Calculated properties

ceria (CeO2) (Fm-3m) by r²SCAN => crystal density 7.11 g/cm³, energy relative to competing phases -129 meV atom⁻¹, cohesive energy 6.94 eV/atom [measured: density = 7132 kg/m³ (296 K)]
ε-W2C by r²SCAN => crystal density 16.87 g/cm³, energy relative to competing phases 129 meV atom⁻¹, cohesive energy 7.85 eV/atom, D(E_F) 0.54 per eV per atom [measured: W2C (hexagonal): density = 17.34 g/cm³ (theoretical), cohesive energy = 8.44 eV per atom (atomization energy from thermochemical data at 298 K)]
KBaYB6O12 (R3) by r²SCAN => crystal density 3.31 g/cm³, energy relative to competing phases 17 meV atom⁻¹, cohesive energy 6.60 eV/atom
BiPd2Pr5 (I4/mcm, no. 140) by r2SCAN+rVV10 => crystal density 8.10 g/cm³, energy relative to competing phases 34 meV atom⁻¹, D(E_F) 0.90 per eV per atom
AlGd3S6 (Cmc2_1, no. 36) by r²SCAN => crystal density 4.90 g/cm³, energy relative to competing phases -15 meV atom⁻¹, cohesive energy 5.44 eV/atom
Zr4BaS8 (R-3m, no. 166) by r²SCAN => crystal density 3.57 g/cm³, energy relative to competing phases -4 meV atom⁻¹, cohesive energy 5.69 eV/atom, D(E_F) 0.38 per eV per atom
orthorhombic Sr2Ge (Pnma) by r²SCAN => crystal density 4.07 g/cm³, energy relative to competing phases -59 meV atom⁻¹, cohesive energy 3.14 eV/atom
Sc5GeTe4 (C2/m, no. 12) by r2SCAN+rVV10 => crystal density 5.50 g/cm³, energy relative to competing phases 13 meV atom⁻¹, cohesive energy 4.82 eV/atom, D(E_F) 0.49 per eV per atom
BiPd2Ca2 (Immm, no. 71) by r²SCAN => crystal density 7.09 g/cm³, energy relative to competing phases 48 meV atom⁻¹, cohesive energy 3.72 eV/atom, D(E_F) 0.37 per eV per atom
Mg2Si (Fm-3m) by r²SCAN => crystal density 2.01 g/cm³, energy relative to competing phases -87 meV atom⁻¹, cohesive energy 2.90 eV/atom [measured: density = 2 g/cm³ (antifluorite)]
RhY (Cmcm, no. 63) by r2SCAN+rVV10 => crystal density 7.66 g/cm³, energy relative to competing phases 78 meV atom⁻¹, cohesive energy 5.87 eV/atom, D(E_F) 0.18 per eV per atom
W3P (I-42m, no. 121) by r²SCAN => crystal density 16.63 g/cm³, energy relative to competing phases 104 meV atom⁻¹, cohesive energy 6.93 eV/atom, D(E_F) 0.57 per eV per atom
AlZr3O (Pm-3m, no. 221) by GGA-PBEsol => crystal density 6.17 g/cm³, energy relative to competing phases 108 meV atom⁻¹, D(E_F) 1.36 per eV per atom
GaRbI3 (P2_1/c, no. 14) by r²SCAN => crystal density 3.94 g/cm³, energy relative to competing phases -35 meV atom⁻¹, cohesive energy 2.56 eV/atom
Hf3GeO8 (I-42m) by r2SCAN+rVV10 => crystal density 9.50 g/cm³, energy relative to competing phases 10 meV atom⁻¹, cohesive energy 7.28 eV/atom
U2CaO6 (Immm, no. 71) by r²SCAN => crystal density 8.80 g/cm³, energy relative to competing phases 12 meV atom⁻¹, cohesive energy 6.90 eV/atom
HfScN2 (R-3m, no. 166) by r²SCAN => crystal density 9.11 g/cm³, energy relative to competing phases -4 meV atom⁻¹, cohesive energy 7.13 eV/atom, D(E_F) 0.22 per eV per atom
TiTlRbO3 (Pnma, no. 62) by r2SCAN+rVV10 => crystal density 5.48 g/cm³, energy relative to competing phases 36 meV atom⁻¹, cohesive energy 5.12 eV/atom
CuHf2Ge4 (Cmcm, no. 63) by r²SCAN => crystal density 10.03 g/cm³, energy relative to competing phases -7 meV atom⁻¹, cohesive energy 5.04 eV/atom, D(E_F) 0.26 per eV per atom
HgCu2SiTe3S (Cm, no. 8) by r2SCAN+rVV10 => crystal density 6.33 g/cm³, energy relative to competing phases 47 meV atom⁻¹, cohesive energy 3.23 eV/atom
La5Ru2 (C2/c) by r²SCAN => crystal density 7.06 g/cm³, energy relative to competing phases 6 meV atom⁻¹, cohesive energy 4.89 eV/atom, D(E_F) 0.95 per eV per atom
YSe3 (Cmcm, no. 63) by rev-vdW-DF2 => crystal density 5.83 g/cm³, energy relative to competing phases -8 meV atom⁻¹, D(E_F) 0.202 per eV per atom
Zn7Ni5Y (Imm2, no. 44) by r²SCAN => crystal density 7.99 g/cm³, energy relative to competing phases 23 meV atom⁻¹, cohesive energy 3.18 eV/atom, D(E_F) 0.45 per eV per atom
V2Y2O7 (P-1, no. 2) by r2SCAN+U => crystal density 4.07 g/cm³, energy relative to competing phases 79 meV atom⁻¹
ScPd3Sn (Cmcm) by r²SCAN => crystal density 9.49 g/cm³, energy relative to competing phases 4 meV atom⁻¹, cohesive energy 4.72 eV/atom, D(E_F) 0.42 per eV per atom
chalcopyrite-ordered GaSb0.5As0.5 by r2SCAN+rVV10 => crystal density 5.51 g/cm³, energy relative to competing phases 17 meV atom⁻¹, cohesive energy 3.29 eV/atom
GaNb8C4 (C2/m, no. 12) by r²SCAN => crystal density 7.72 g/cm³, energy relative to competing phases 82 meV atom⁻¹, cohesive energy 7.05 eV/atom, D(E_F) 0.50 per eV per atom
AlGeSe (R-3m) by r2SCAN+rVV10 => crystal density 4.08 g/cm³, energy relative to competing phases 12 meV atom⁻¹, cohesive energy 4.08 eV/atom
Rh2NaO4 (Pnma, no. 62) by r²SCAN => crystal density 6.63 g/cm³, energy relative to competing phases -26 meV atom⁻¹, cohesive energy 4.54 eV/atom, D(E_F) 0.18 per eV per atom
Te2O5 (P2_1, no. 4) by r2SCAN+rVV10 => crystal density 5.78 g/cm³, energy relative to competing phases -1 meV atom⁻¹, cohesive energy 3.81 eV/atom [measured: density = 5.69 g/cm³]
AlFe3H (Pm-3m, no. 221) by r²SCAN => crystal density 6.40 g/cm³, energy relative to competing phases 30 meV atom⁻¹, cohesive energy 4.10 eV/atom, D(E_F) 0.45 per eV per atom
Mn2Ca3Si3O12 (I4_1/a, no. 88) by r2SCAN+U => crystal density 3.82 g/cm³, energy relative to competing phases 5 meV atom⁻¹